Formula, Space group, Case, Theory, Formation energy [eV per atom], measured
NaInMo2O8, I-4, -, r2SCAN+rVV10, -2.1, -
RbIn3Ga2O8, R-3m, -, r²SCAN, -1.9, -
theta-tantalum nitride, -, spin-paired calculation, r²SCAN, -1.3, TaN (hexagonal): formation enthalpy -251 kJ/mol (298 K)
MgS, P4/m, -, r2SCANh, -1.7, MgS (Fm-3m): formation enthalpy -346 kJ/mol (298.15 K)
Sr2ZrGeO6, R-3, -, r²SCAN, -3.1, -
Na2LiCaCuMo3O12, Ibca, -, r²SCAN, -2.2, -
Ba3SrO4, Pm-3m, -, HSE06, -2.6, -
SmTe2I, Cmcm, -, r2SCAN+rVV10, -1.1, -
PbHf2Ge9O24, P-31m, -, r²SCAN, -2.0, -
Ti22N29, C2/m, -, r²SCAN, -1.7, -
alpha-Fe2O(PO4), -, -, r2SCAN+U, -2.1, -
BaHf6Ta2Sb4S24, P1, -, r²SCAN, -1.3, -
TlAg2InS4, I-4, -, r2SCANh, -0.4, -
Sc2GeS, P4/nmm, -, r²SCAN, -1.5, -
AlZr2O4(AsO4), I-4, -, r²SCAN, -2.9, -
Ba15LaAcSn15O48, P1, -, B3LYP, -2.3, -
Hg3TeS2, Cc, -, r2SCAN+rVV10, -0.2, -
α-Al2O3, R-3c, -, PBEsol, -3.1, "formation enthalpy -1675.7 kJ/mol (rhombohedral, 298 K)"
BiOsSe, P2_1/c, -, r²SCAN, 0.0, -
Ca4Ga7AlO16, Pmn21, -, r²SCAN, -2.6, -
As4Se3S3, Cm, -, r2SCAN+rVV10, -0.1, -
Hf2Sn2N, P-3m1, -, r²SCAN, -0.8, -
Hf4Pb2C3, P-6m2, -, r²SCAN, -0.8, -
CuMn2CrO6, C2/m, -, r²SCAN, -1.8, -
indium sulfide bromide, R3m, -, HSE06+D3, -0.8, -
Ti8C3N4, R-3m, -, PBEsol, -1.5, -
Al2Ti2S7, P-3m1, -, vdW-DF3-opt2, -1.3, -
BaPd2Zn2, I4/mmm, -, r²SCAN, -0.5, -
Cu2SnTe3, Imm2, -, r2SCAN+rVV10, -0.1, "Cu2SnTe3 (phase not stated): formation enthalpy -118.7 kJ/mol (298 K, EMF)"
RbGaC9Te2, C2/m, -, r2SCAN+rVV10, -0.2, -
LaWSbO6, P2_1/c, -, r²SCAN, -2.5, -
La3GeTe2, P-3m1, -, rev-vdW-DF2, -1.4, -